First-principles data

Calculations on ring-closed C(C(CH)(CH2))CCHC(CH3)CHCH adsorbed on ruthenium (10-15) with RPBE//rev-vdW-DF2 (remark: the same calculation in rev-vdW-DF2 missed its lab check) yield a formation energy with CH4(g) and H2(g) as reference states of 11.04 eV. With rev-vdW-DF2, we obtain for adsorbed CH2 on Mo(110) with preadsorbed CH3 at 5.3 per nm² (1.12 nm² cell) (remark: this method missed its lab check on clean surfaces; the layer rearranges into a higher form than its reference, and a lower one may exist) a formation energy with CH4(g) and H2(g) as reference states of 0.63 eV and a change in adsorbate binding energy from the clean surface (positive = weakened, negative = strengthened) of 0.39 eV.